{"compound": "BaZrSi2O7", "space_group": "No. 5", "method": "rigid-ion Morse (force field)", "volume [Å³ per atom]": 13.5}
{"compound": "Cu2InGaTe4", "space_group": "No. 121", "method": "DFT-r2SCAN", "volume [Å³ per atom]": 28.8}
{"compound": "In5Ga2P5As2", "space_group": "No. 160", "system": "at 1 GPa", "method": "DFT-r2SCAN", "computed band gap [eV]": 0.58}
{"compound": "Na2YInO4", "space_group": "No. 10", "method": "r²SCAN+D3(BJ)", "remark": "without LO-TO splitting", "highest zone-center phonon frequency [cm⁻¹]": 530}
{"compound": "TaWGeSi3", "space_group": "P4mm", "system": "-1.6% biaxial strain in the (100) plane", "method": "DFT-HSE06", "computed band gap [eV]": 0.00}
{"compound": "BaSrCd2Zn2", "space_group": "P-3m1", "method": "WC", "volume [Å³ per atom]": 27.3}
{"compound": "LaRhSi", "space_group": "No. 129", "method": "SevenNet-0 (machine-learned potential)", "shear modulus (Hill average) [GPa]": 19.27, "Young's modulus (Hill average) [GPa]": 52.25, "elastic constant C11 [GPa]": 109.0, "elastic constant C12 [GPa]": 67.82, "elastic constant C13 [GPa]": 45.05, "elastic constant C33 [GPa]": 57.62}
{"compound": "MgZn3Se3Te", "space_group": "No. 25", "method": "HISS", "computed band gap [eV]": 2.61}
{"compound": "hexagonal zinc sulphide", "system": "[0001]–[11-20] shear strain: +1.5%", "method": "Stillinger-Weber (force field)", "energy relative to the unstrained cell [meV/atom]": 0.284, "shear stress [GPa]": 0.306}
{"compound": "HfMoTi2N4", "space_group": "Pmm2", "method": "OFR2", "density of states within about 0.2 eV of the Fermi level [states/eV per atom]": 0.486}
{"compound": "MgAg2SiS4", "space_group": "No. 111", "method": "DFT-PBEsol", "remark": "doubtful: two programs disagree under PBEsol", "mean electron effective mass [electron masses]": 0.35}
{"compound": "Co4Al3Ge", "space_group": "No. 47", "method": "DFT-PBEsol", "net magnetic moment [μB per atom]": 0.17}